First-principles data

1. rhombohedral Ca₃ScRhO₆ (space group R-3c), at T = 300 K: r²SCAN median free path (heat carriers) 13 nm, median speed (heat carriers) 3.6 km/s, median lifetime (heat carriers) 3.3 ps